Crystal; Method; Remark; Γex per path for adatom exchange with a surface atom at 25 °C [s⁻¹]; Γex per path for adatom exchange with a surface atom at 100 °C [s⁻¹]; Γex per path for adatom exchange with a surface atom at 250 °C [s⁻¹]; Γex per path for adatom exchange with a surface atom at 400 °C [s⁻¹]
Si adatom on Au(111); transition-state theory on PBEsol with r2SCAN+rVV10's prefactor; "the same calculation in r2SCAN+rVV10 missed its lab check on barriers; the prefactor is assumed, and may be tenfold off"; 900000; 2.1e+07; 7.3e+08; 5.3e+09
single adatom of W on Al(111) with one quarter of its top-layer sites taken by Mn; transition-state theory on r2SCAN+rVV10; "not checked against measurements; the adatom is metastable, as it's lower once it enters or rearranges the surface; the adatom is partly embedded, or the surface buckles under it; the added element's arrangement is assumed; the prefactor is assumed, and may be tenfold off"; 9.9e+06; 1.8e+08; 5.4e+09; 3.8e+10